First-principles data

Formula	Symmetry	Functional	Result
SrPdCuIn	R3m	r²SCAN	calculated energy gap 0.00 eV
Bi$_{3}$Se$_{4}$Br	No. 12	r²SCAN+rVV10	d$_{NN}$(Bi–Se) 2.72 Å; d$_{NN}$(Bi–Br) 3.27 Å
ordered In$_{0.5}$Ga$_{0.5}$Sn$_{3}$	No. 123	r²SCAN	V$_{zz}$(In) -2.21 ×10²¹ V/m²; indium electric field gradient (EFG) asymmetry parameter 0.00; magnitude of e²qQ/h at the In site 41.3 MHz; highest pure quadrupole resonance frequency of indium 6.88 MHz; V$_{zz}$(Ga) -1.63 ×10²¹ V/m²; gallium electric field gradient (EFG) asymmetry parameter 0.00
MgIr	No. 12	r²SCAN	cell volume per atom 15.3 Å³ per atom
VFeIrGa	No. 216	r²SCAN	N(E$_{F}$) including spin-orbit coupling 0.38 per eV per atom
Y$_{3}$Ge$_{4}$	No. 63	r²SCAN	Fermi-level density of states 0.28 per eV per atom
Ca$_{3}$Au$_{2}$Zn$_{2}$As$_{4}$	No. 164	r²SCAN	imaginary dielectric function ε$_{2}$ (interband only) at 3 eV 15; imaginary dielectric function ε$_{2}$ (interband only) at 5 eV 8.0
Ca8P5Se	I-4	r²SCAN	color coordinate L* 57; redness (a*) 0.00; CIELAB b* -15; C* (CIELAB color) 15